Simulation summary

[DFT (r2SCAN)] Ru5V3 [#65]: shear modulus = 117 GPa, Young's modulus of elasticity = 308 GPa, Poisson's ratio = 0.32, density = 10.1 g/cm3, hydrostatic bulk modulus = 282 GPa, AU = 0.77
[DFT (r2SCAN)] InMoNb2 [#123]: shear modulus = 60.7 GPa, Young's modulus of elasticity = 162 GPa, Poisson's ratio = 0.34, density = 9.05 g/cm3, hydrostatic bulk modulus = 164 GPa, AU = 1.3
[DFT (r2SCAN)] ZnAu3Ba2Ge4 [#115]: shear modulus = 30.8 GPa, Young's modulus of elasticity = 80.8 GPa, Poisson's ratio = 0.31, density = 9.02 g/cm3, hydrostatic bulk modulus = 71.9 GPa, AU = 0.22
[DFT (r2SCAN)] Al8Y3Sr [#156]: shear modulus = 54.6 GPa, Young's modulus of elasticity = 132 GPa, Poisson's ratio = 0.20, density = 3.76 g/cm3, hydrostatic bulk modulus = 73.8 GPa, AU = 0.16
[r2SCAN+rVV10] cubic perovskite CaCsBr3 [#221]: shear modulus = 13.7 GPa, Young's modulus of elasticity = 34.7 GPa, Poisson's ratio = 0.26, density = 3.79 g/cm3, hydrostatic bulk modulus = 24.4 GPa, AU = 0.93 [experiment: CaCsBr3 (Pm-3m): density 3.72 g/cm³ (Eu2+-doped)]
[DFT (r2SCAN)] Ni10SnP3 [P-3m1]: shear modulus = 59.4 GPa, Young's modulus of elasticity = 163 GPa, Poisson's ratio = 0.37, density = 8.33 g/cm3, hydrostatic bulk modulus = 206 GPa, AU = 0.15
[DFT (r2SCAN)] Pt5ScP [#123]: shear modulus = 78.1 GPa, Young's modulus of elasticity = 210 GPa, Poisson's ratio = 0.34, density = 16.1 g/cm3, hydrostatic bulk modulus = 225 GPa, AU = 0.75
[DFT (r2SCAN)] Zn3V2O8 [C2/c]: shear modulus = 32.2 GPa, Young's modulus of elasticity = 86.6 GPa, Poisson's ratio = 0.34, density = 4.45 g/cm3, hydrostatic bulk modulus = 83.9 GPa, AU = 1.5 [experiment: Zn3V2O8 (Cmce): density 5000 kg/m³; Zn3V2O8 (Cmce): bulk modulus 120 GPa (298 K, X-ray diffraction)]
[DFT (r2SCAN)] Ga3Co4Ta [#139]: shear modulus = 97.9 GPa, Young's modulus of elasticity = 252 GPa, Poisson's ratio = 0.29, density = 10.6 g/cm3, hydrostatic bulk modulus = 199 GPa, AU = 0.30
[r2SCAN+U] cobaltomenite (CoSeO3·2H2O): shear modulus = 25.3 GPa, Young's modulus of elasticity = 65.2 GPa, Poisson's ratio = 0.29, density = 3.44 g/cm3, hydrostatic bulk modulus = 49.4 GPa, AU = 0.83 [experiment: density 3.39 g/cm³ (cobaltomenite)]
[DFT (r2SCAN)] FeRh2Si [#139]: shear modulus = 77.5 GPa, Young's modulus of elasticity = 210 GPa, Poisson's ratio = 0.35, density = 9.32 g/cm3, hydrostatic bulk modulus = 239 GPa, AU = 2.0
[DFT (r2SCAN)] ZrHfAs2S2 [#44]: shear modulus = 72.4 GPa, Young's modulus of elasticity = 178 GPa, Poisson's ratio = 0.23, density = 7.00 g/cm3, hydrostatic bulk modulus = 109 GPa, AU = 0.45